Calculated properties

Calculations on the (010) surface of MoPt2-type VPt2 in Immm (3.8 Å film) with revPBE yield an electronic density of states near the Fermi level (within about 0.2 eV) of 1.956 states/eV per atom. With r2SCAN, we obtain for the (11-20) surface of Al2 Au1 Co1 Tl2 in R-3m (film thickness 4.2 Å) (remark: doubtful) an electronic density of states near the Fermi level (within about 0.2 eV) of 0.691 states/eV per atom. Calculations on Ge1 Si1 Sn2 in R3m with PBEsol yield an electronic density of states near the Fermi level (within about 0.2 eV) of 0.188 states/eV per atom and a mean carrier speed at the Fermi energy of 4.949 10⁵ m/s. With PBEsol, we obtain for the (100) surface of Pd1 Si2 Ti1 in Pmn21 (film thickness 3.9 Å) an electronic density of states near the Fermi level (within about 0.2 eV) of 0.681 states/eV per atom.